Computed values

Within RPBE//rev-vdW-DF2, the reaction HCN* → CH* + N* on Si-terminated TaSi2(10-12) precovered with 7.9 Si per nm² (1.53 nm² cell) (remark: not checked against measurements; the surface itself rearranges) is found to have a reaction energy E_rxn, non-interacting separate adsorbates of -0.81 eV.
Within rev-vdW-DF2, AlCl3I* → AlCl2I* + Cl* on Al/Cu-terminated η2-CuAl(001) (axes b < c < a) (remark: this method puts whole depositions too far uphill) is found to have a reaction energy E_rxn, non-interacting separate adsorbates of -0.20 eV.
Within optB88-vdW//rev-vdW-DF2, the reaction Me-amd* + O* → CH3NC(CH3)NCH2* + OH* on Co(0001) (Me-amd: N,N'-dimethylacetamidinate) (remark: not checked against measurements) is found to have a reaction energy E_rxn, non-interacting separate adsorbates of 0.28 eV.
The etch step (*Ge)GeHF2 → *GeF + GeHF(g) (GeHF leaving) on Ge(111), with one H on each top Ge atom (1.25 nm² cell) was studied in HSE06-D3(BJ)//r2SCAN+rVV10 with a CCSD(T) cluster correction (remark: r2SCAN+rVV10 missed its lab check on desorption), where its energy of reaction to form the isolated products equals 1.97 eV.
the reaction AlH(CH3)2* → Al(CH3)2* + H* on Al/Sc-terminated Al3Sc(111) precovered with 2.5 (MeCp) per nm² (2.03 nm² cell) was studied in RPBE//rev-vdW-DF2 (remark: this method puts whole depositions too far uphill; the surface itself rearranges; the layer rearranges into a higher form than its reference, and a lower one may exist; may include a further rebuilding of the surface), where its reaction energy E_rxn, non-interacting separate adsorbates equals -0.17 eV.
Cl loss from adsorbed NiCl2 to give NiCl* and Cl* on the Ni/Si termination of NiSi(111) after preadsorption of 5.2 I atoms nm⁻² (slab area 1.16 × 10⁻¹⁴ cm² per cell) was studied in r2SCAN+rVV10//rev-vdW-DF2 (remark: this method puts whole depositions too far uphill; the layer rearranges into a higher form than its reference, and a lower one may exist; it may split as it lands), where its reaction energy E_rxn, non-interacting separate adsorbates equals -0.63 eV.
the elementary step Ni(CH2CHCH2)2* + * → Ni(CH2CHCH2)(CH2CHCH)* + H* on NiAl(100) with Al termination was studied in RPBE//rev-vdW-DF2 (remark: this method puts whole depositions too far uphill), where its reaction energy E_rxn, non-interacting separate adsorbates equals -0.73 eV.
the reaction AlCl* + H* → Al* + HCl* on Al/Cu-terminated θ-CuAl2(101) was studied in rev-vdW-DF2 (remark: this method puts whole depositions too far uphill), where its reaction energy E_rxn, non-interacting separate adsorbates equals 1.52 eV.
Within r2SCAN+rVV10//rev-vdW-DF2, the reaction CH3CCHC* → CH2CCHC* + H* on Ir(100) (remark: not checked against measurements) is found to have a reaction energy E_rxn, non-interacting separate adsorbates of -0.27 eV.
Within r2SCAN+rVV10//rev-vdW-DF2, the reaction N2H4* → 2 NH2* on Mo(321) precovered with 6.3 I per nm² (1.11 nm² cell) (remark: not checked against measurements) is found to have a reaction energy E_rxn, non-interacting separate adsorbates of -2.98 eV.
the reaction SiH3CH3* → SiH2CH3* + H* on Si-terminated MnP-type RhSi(011) (axes b < a < c) precovered with 20.2 Rh per nm² (1.58 nm² cell) was studied in r2SCAN+rVV10//rev-vdW-DF2 (remark: not checked against measurements; it may split as it lands), where its reaction energy E_rxn, non-interacting separate adsorbates equals -2.32 eV.
The etch step (*N)SiF3 + ClF3(g) → *N(ClF2) + SiF4(g) (ClF3 breaking the last Si-N back bond; once the site has reacted with 2 HF) on amorphous Si3N4 with 4.3 F and 4.3 NH per nm² (at the Si that starts bonded to F at 1.57, F at 1.58, F at 1.58 and N at 1.67 Å, whose 1.67 Å bond breaks, 1.16 nm² cell) was studied in r2SCAN+rVV10 (remark: not checked against measurements; its edge-sharing tetrahedra may be unusually reactive; one patch of a glass that a learned potential made; one site of one small amorphous model; the surface is metastable, as it has a lower form), where its E(separated products) − E(separated reactants) equals -2.06 eV.
The etch step (*Si)3Si(OH) + OH(g) → Si-O-Si, with the radical bridging the two atoms whose bond has parted (OH• breaking the Si-Si back bond) on Si(111) with one H bonded to every outermost Si atom (periodic surface cell, 1.15 nm² in area) was studied in rev-vdW-DF2//r2SCAN+rVV10 (remark: not checked against measurements; its electronic state is in doubt), where its ΔE_rxn (separated reactants → product) equals -2.11 eV.
the elementary step CH3OH* ⟶ CH2OH* + H* on a Ru(0001) surface precovered with hexafluoroacetylacetonate at 1.3 nm⁻² (1.59 nm² cell, hfac: hexafluoroacetylacetonate) was studied in r2SCAN+rVV10//rev-vdW-DF2 (remark: not checked against measurements), where its reaction energy E_rxn, non-interacting separate adsorbates equals -0.25 eV.
The reaction Mg-O + NH3 → Mg-NH2 + H-O of one molecule with one Mg-O bond in amorphous MgSiO3 network (at one typical 2.19 Å bond of the attacked MgO6 unit, leaving-group O attached to 1 Si and 3 Mg, its other bonds at 90°, 90° and 99° to this one) was studied in PBE0-D3(BJ) on r2SCAN+rVV10 geometries (remark: the same calculation in r2SCAN+rVV10 missed its lab check on reaction energies; a learned potential made the glass; other bonds change too; the search is unsure in glasses with a metal), where its ΔE_rxn (vs. free molecule + empty glass, negative = favourable) equals 1.22 eV.
The etch step (*O)3Si(NH2) + HCl(g) → (*O)3SiCl + NH3(g) (HCl replacing NH2) on α-SiO2 (cristobalite) (101) functionalized with 4.9 NH2 groups per nm² (simulation box with 1.63 nm² in-plane area) was studied in HSE06-D3(BJ)//r2SCAN+rVV10 with a ωB97M-V cluster correction (remark: not checked against measurements; the surface is metastable, as it has a lower form), where its E(separated products) − E(separated reactants) equals -0.23 eV, its final-state energy relative to the separated reactants (products still adsorbed) equals -0.55 eV and its E_des of the gaseous product equals 0.32 eV.
The etch step *TiBr2 + *Br → TiBr3(g) (the Ti is an adatom, and takes Br from the terrace) on Br-covered Ti(0001) (3.4 Br atoms per nm² on the terrace) (periodic surface cell, 1.19 nm² in area) was studied in rev-vdW-DF2//r2SCAN+rVV10 (remark: not checked against measurements; its electronic state is in doubt; r2SCAN+rVV10's magnetism here may be an artefact; the open-shell product is less sure), where its overall reaction energy to the desorbed products equals 5.36 eV and its E_des(product) equals 5.28 eV.
Within r2SCAN+rVV10//rev-vdW-DF2, the formation of adsorbed cyclic cyclo[CH(O)CHCHCHCHCH] and W from adsorbed W(C6H6) and O on W(110) (remark: this method puts whole depositions too far uphill; an adsorbate's ring lies on the surface, and has nearly left its metal) is found to have a reaction energy E_rxn, non-interacting separate adsorbates of 1.90 eV.
Within RPBE//rev-vdW-DF2, the reaction HfCpNCl* → HfCpN* + Cl* on Hf/N-terminated HfN(100) (remark: this method puts whole depositions too far uphill) is found to have a reaction energy E_rxn, non-interacting separate adsorbates of 0.17 eV.
Within rev-vdW-DF2, the reaction Rh(Cp)* + H* → Rh* + CpH* on Rh(100) (remark: this method puts whole depositions too far uphill) is found to have a reaction energy E_rxn, non-interacting separate adsorbates of 0.30 eV.
the reaction Al(Me-amd)(C2H5)* → Al(Me-amd)* + C2H5* on Al-terminated Ni2Al3(10-11) (Me-amd: N,N'-dimethylacetamidinate) was studied in rev-vdW-DF2 (remark: this method puts whole depositions too far uphill), where its reaction energy E_rxn, non-interacting separate adsorbates equals 0.15 eV.
The reaction O-H* + SiH2Cl2 → O-SiH2Cl* + HCl (first ligand exchange) on hydroxylated anatase TiO2(001) with 4.7×10¹⁴ cm⁻² terminal OH groups (slab model with a 1.28 nm² lateral cell) was studied in r2SCAN+rVV10 (remark: not checked against measurements), where its reaction energy ΔE, separated reactants → separated products, at the most favorable site found equals -0.30 eV.
Within r2SCAN+rVV10//rev-vdW-DF2, the reaction SiBrI2* → SiBrI* + I* on Si-terminated HfSi(210) (axes b < c < a) (remark: not checked against measurements) is found to have a reaction energy E_rxn, non-interacting separate adsorbates of -0.35 eV.
Within r2SCAN+rVV10, the reaction Si-O + H2S → Si-SH + H-O of one molecule with one Si-O bond in fluorosilicate glass (SiOF) with 7 atomic percent fluorine (model composition Si36F8O68) (single site selected for low ETS, d(Si–O) = 1.62 Å, θ(Si–O–Si) = 122°, attacked Si bonded to 1 F + 3 O, leaving O to 2 Si) (remark: this method missed its lab check on reaction energies; the glass is a bond-switching model) is found to have a ΔE_rxn (vs. free molecule + empty glass, negative = favourable) of 0.63 eV.